DFT results

[Sb(C2H3O2)(OH)3]⁻(aq), seesaw, singlet, ligand bound by 1 carboxyl O; ligand, in any protonation state: acetate | ωB97M-V/SMD//B3LYP-D4 with 12 explicit outer waters | total intrinsic atomic orbital (IAO) charge on the outer waters -0.43 e
aqueous [Zn(C4H4NO2)(H2O)5]⁺ ion, octahedral, singlet, ligand bound by 1 amide N; ligand, in any protonation state: succinimidate | ωB97M-V/SMD//B3LYP-D4 with 12 explicit outer waters | total intrinsic atomic orbital (IAO) charge on the outer waters 0.19 e
[WO3(C6H4O2)(H2O)]2- (solvent: water), octahedral, singlet, ligand bound by 2 phenolic O; ligand, in any protonation state: catecholate | ωB97M-V/SMD//B3LYP-D4 with 12 explicit outer waters | total intrinsic atomic orbital (IAO) charge on the outer waters -0.46 e
[BOF3]2- (solvent: water), tetrahedral, singlet | ωB97M-V/SMD//B3LYP-D4 with 12 explicit outer waters | total intrinsic atomic orbital (IAO) charge on the outer waters -0.49 e
aqueous [ZnCl2(H2O)2], tetrahedral, singlet | ωB97M-V/SMD//B3LYP-D4 with 12 explicit outer waters | total intrinsic atomic orbital (IAO) charge on the outer waters 0.18 e
uncharged aqueous species [Cd(HO2)2(H2O)5], capped trigonal prismatic, singlet, ligand bound by 2 O, protonated at O ×2; ligand, in any protonation state: peroxide | ωB97M-V/SMD//B3LYP-D4 with 12 explicit outer waters | total intrinsic atomic orbital (IAO) charge on the outer waters -0.05 e
aqueous [Cu(C4H4NO2)(H2O)4]⁺ ion, square pyramidal, doublet, ligand bound by 1 amide N; ligand, in any protonation state: succinimidate | ωB97M-V/SMD//B3LYP-D4 with 12 explicit outer waters | total intrinsic atomic orbital (IAO) charge on the outer waters 0.34 e
aqueous [Cd(NO3)(H2O)5]⁺ ion, octahedral, singlet, ligand bound by 1 O; ligand, in any protonation state: nitrate | ωB97M-V/SMD//B3LYP-D4 with 12 explicit outer waters | total intrinsic atomic orbital (IAO) charge on the outer waters 0.38 e